Computed values

Within TASK, C interstitial near SiO2 on polar-face 4H-SiC (0.5 Å into 4H-SiC from interface 1 (Si-face (0001), SiO2/4H-SiC), 2 C + 1 Si bonds at q = +2, 1 C + 3 Si bonds at q = -2) (remark: one site in one model; shallow levels aren't counted; a lower state of another sort isn't counted) is found to have a stable charge state q at EF = EV (4H-SiC) of 2 e and a stable charge state for EF at the 4H-SiC conduction band minimum of -1 e.